Calculated properties

- orthorhombic SrGa$_2$Se$_2$Te$_2$ in Cccm, orthorhombic, Sb dopant on a Se site, 1/8 substitution: r²SCAN substitution energy 2.2 eV
- Nb$_5$Ga$_3$, film, in (101) orientation,, approximately 11 Å thick, with W on the outermost Nb sites: HSE06 work function Φ 4.4 eV